Calculated properties

[DD-PBE0 on HSE06 geometries] monoclinic gallium oxide, (Ca_Ga–H_i) defect complex, charge +1, spin 1/2, on the Ga site with 6 O at a mean 2.00 Å, about C1 symmetry: sum of Ca atomic spin populations = 0.00 electrons, sum of Ga atomic spin populations = -0.01 electrons, sum of H atomic spin populations = 0.00 electrons, sum of O atomic spin populations = 1.02 electrons
[r2SCAN on HSE06 geometries] alpha-Al2O3 [R-3c], F on O's site next to Y on Al's site, charge 0, spin 1/2, about C1 symmetry, nucleus: Al with 6 O at 1.77 to 2.00 Å, 3.6 Å from the atom with the most spin (remark: this charge is never the stable one): ²⁷Al nuclear quadrupole coupling constant (NQCC) = -7.59 MHz, Voronoi spin population of the atom = 0.006 electrons
[PBEsol on HSE06 geometries] o-hafnium oxide [Pca2_1], (Al_Hf–Y_Hf) defect complex, charge -1, spin 1/2, about C1 symmetry, nucleus: Hf with 7 O at 2.06 to 2.22 Å, 3.58 Å from the atom with the most spin (remark: this charge is never the stable one; the electron may be partly the host's own): Voronoi spin population of the atom = -0.001 electrons
[DD-RSH-CAM] MgZn7Se8 [F-43m], interstitial P, an ordered alloy (remark: the guest may have taken a host atom's site): shortest P–Se bond length, q = +3 = 2.26 Å